Calculated properties

1. Zn5S3Se2 (R3m), +2.4% uniaxial strain along [1-100], other dimensions held: DFT (LDA) calculated direct band gap 1.322 eV